First-principles data

MS-B86bl predicts that the (110) surface of GaCuZr (No. 216) (slab thickness = 12.5 Å) has a density of states within about 0.2 eV of the Fermi energy of 0.433 states/eV per atom.
r²SCAN predicts that the (101) surface of Ag2RhMg3 (No. 123) (slab thickness = 9.1 Å) has a computed band gap of 0.00 eV.
HISS gives the (101) surface of Au4Fe (No. 139) (slab thickness = 8.4 Å) a computed band gap of 0.00 eV.
r²SCAN predicts that Hf2Ru6C (Fm-3m) has a cell parameter a of 7.966 Å.
In experiments on undoped Nb2Ca2O7 (phase not stated), the band gap is 4.3 eV (powder). HSE06 predicts that molybdenum replacing niobium in pyrochlore Nb2Ca2O7 (sublattice concentration 1/8) (remark: doubtful) has a computed largest gap near EF of 1.632 eV.
optB88-vdW gives niobium replacing platinum (site 1 of 2) in Pt3SnSe8 (No. 164) (sublattice concentration 1/9) a density of states within about 0.4 eV of the Fermi energy of 0.216 states/eV per atom.
r²SCAN predicts that manganese replacing tantalum in L12 Ir3Ta (No. 221) (sublattice concentration 1/8) has a density of states within about 0.4 eV of the Fermi energy of 0.463 states/eV per atom, a spin polarization near the Fermi level of 14.72 %, a total magnetic moment per cell of 3.881 Bohr magnetons and a maximum spin magnetic moment on a single atom of 3.964 Bohr magnetons.
HSE06 predicts that the (10-10) surface of Ti2CSb (No. 194) (slab thickness = 5.6 Å) has a density of states within about 0.2 eV of the Fermi energy of 0.498 states/eV per atom.
PBEsol predicts that V3B3C (Cmcm) (remark: without LO-TO splitting) has a top zone-centre optical mode of 970 1/cm.
HSEsol gives the (311) surface of Sn2Ir (No. 225) (slab thickness = 9.6 Å) a density of states within about 0.2 eV of the Fermi energy of 0.460 states/eV per atom.
HSE12 gives Ag2HgSiSTe3 (Cm) a computed band gap of 1.40 eV.
r2SCAN+D3(BJ)-ATM predicts that a 2D sheet of ReMoS3Te (No. 31) (1 monolayer) (remark: doubtful) has a work function Φ of 4.69 eV.